DD-PBE0 on HSE06 geometries run on wurtzite AlN, (Mg_Al–Ge_Al) defect complex, charge -1, spin 1/2, about C1 symmetry, nucleus: Ge with 4 N at 1.90 to 2.00 Å, part of the defect and with the most spin (remark: this charge is never the stable one) finished: germanium-73 quadrupole coupling constant (QCC) = 42.5 MHz, integrated spin magnetization in the atom's Voronoi volume = 0.277 electrons
DD-PBE0 on HSE06 geometries run on alpha-quartz GeO2 (P3_121), (V_O–Y_Ge) defect complex, charge 0, spin 1/2, about C1 symmetry, nucleus: Ge with 3 O at 1.77 to 1.82 Å, with the most spin (remark: this charge is never the stable one) finished: germanium-73 quadrupole coupling constant (QCC) = 27.7 MHz, integrated spin magnetization in the atom's Voronoi volume = 0.541 electrons